FeCuIr4Se8 (F-43m), uniaxial [001] strain of +1% / GGA-PBE (remark: not the ground state) / density of states within about 0.4 eV of the Fermi level 0.490 states/eV per atom / spin polarisation near the Fermi level -15.90 % / largest spin moment on one atom 3.013 μB / energy relative to the unstrained cell 0.629 meV/atom / uniaxial stress, positive in tension 0.995 GPa
YZr2Ni3Al3 (Ima2) / LDA / density of states within about 0.4 eV of the Fermi level 0.592 states/eV per atom
Li2Pd3SO8 (R-3m) / LDA / density of states within about 0.4 eV of the Fermi level 0.437 states/eV per atom
In2B5P7 (R3m) / GGA-PBEsol / density of states within about 0.4 eV of the Fermi level 0.211 states/eV per atom